Compound	Symmetry	System	Theory	Remark	Result
TiMo7	P2/m	neutral Mo vacancy (site 2 of 4), 32-atom cell	LDA	-	density of states within about 0.4 eV of the Fermi level 0.728 states/eV per atom
RbKCdSi	No. 38	-	PET-OMat-S (machine-learned potential)	-	volume 36 Å³/atom
HfTiZr6Pd4	No. 107	-	LDA	-	theoretical band gap 0.0 eV
IrAg2CuAl4	No. 156	Ni_Ir, 1 in 4	r2SCAN	-	density of states within about 0.4 eV of the Fermi level 0.222 states/eV per atom
ordered Zr0.75Ti0.25O2	No. 65	Bi_Zr (site 1 of 2), 1 in 6	vdW-DF-C09	doubtful	net spin moment of the cell 0.499 μB; largest spin moment on one atom 0.089 μB
Gd2Ge2O7	C2/m	(110) surface, 11.1 Å film	r²SCAN+SOC	-	largest spin moment on one atom 6.732 μB; largest orbital moment on one atom, in size 0.004 μB
CaPdCuGa	R3m	(11-20) surface, 8.6 Å film	r2SCAN	-	surface energy 1.1 J/m2
ordered Hf0.5Zr0.5Cr2	No. 216	neutral Cr_Hf, 24-atom cell	PBEsol+SOC	-	density of states within about 0.4 eV of the Fermi level 0.864 states/eV per atom; net spin moment of the cell 0.289 μB; largest spin moment on one atom 1.600 μB; largest orbital moment on one atom, in size 0.033 μB
IrPd2Sn4(10-11) surface	No. 166	10.8 Å film	vdW-DF2	doubtful: it includes the strain energy of another functional's geometry	surface energy 0.6 J/m2
LaYBi2	No. 166	Si_Bi, 1 in 14	r2SCAN	-	substitution energy 1.5 eV
Bi4MoWO12	C2	-	SCAN	doubtful: it includes the strain energy of another functional's geometry	formation energy -1.8 eV/atom
Si (silicon)	No. 12	neutral O_i, 54-atom cell, from the pure elements	HSE06	doubtful: it includes the strain energy of another functional's geometry	formation energy -3.3 eV
MgZrNi2Bi2(110) surface	No. 122	4.4 Å film	vdW-DF3-opt2	doubtful: it includes the strain energy of another functional's geometry	surface energy 1.2 J/m2
ScTiGe4	-	(010) film, about 9 Å thick (on the ordered crystal's own axes), with Y for the outermost Sc	PBEsol	-	theoretical band gap 0.0 eV
Nb5W3	No. 123	neutral W_Nb (site 2 of 3), 32-atom cell	HSE06	-	density of states within about 0.4 eV of the Fermi level 0.752 states/eV per atom
Nb4CrSi3	I4/mcm	-	WC	-	density of states within about 0.4 eV of the Fermi level 0.651 states/eV per atom
LaY2Fe9	No. 166	-	MACE-MPA-0 (machine-learned potential)	-	volume 16 Å³/atom
TiAl7	No. 225	neutral Al_Ti, 32-atom cell	r2SCAN	-	density of states within about 0.4 eV of the Fermi level 0.516 states/eV per atom
Al2GeSe(110) surface	No. 122	6.1 Å film	r2SCAN	-	mean distance to the nearest neighbour 2.454 Å; distance between the film's outermost nuclei 5.001 Å; shortest distance between two atoms 2.436 Å
Rh7Pt5	No. 12	Fe_Rh (next to 5 Pt and 7 Rh), 1 in 21	r2SCAN	doubtful: it includes the strain energy of another functional's geometry	substitution energy -0.8 eV
CrIr2(10-10) surface	No. 189	6.2 Å film	r2SCAN	-	magnetic moment 0.7 μB/atom
YIrAl4Si2	P4/mmm	-	PBEsol	-	density of states within about 0.4 eV of the Fermi level 0.323 states/eV per atom
Mg2Au3Bi(101) surface	No. 123	12.7 Å film	PBEsol	-	surface energy 1.0 J/m2
TiVAl2(110) surface	No. 123	5.8 Å film	PBEsol	-	density of states within about 0.2 eV of the Fermi level 0.750 states/eV per atom; spin polarisation near the Fermi level -27.87 %; largest spin moment on one atom 1.025 μB